transition-state theory on PBEsol with r2SCAN+rVV10's prefactor run on a single In adatom on Al(110) (remark: the same calculation in r2SCAN+rVV10 missed its lab check on barriers) finished: rate per path of hopping in the easiest direction (25 °C) = 250000 s⁻¹, rate per path of hopping in the easiest direction (100 °C) = 6e+06 s⁻¹, rate per path of hopping in the easiest direction (250 °C) = 2.2e+08 s⁻¹, rate per path of hopping in the easiest direction (400 °C) = 1.7e+09 s⁻¹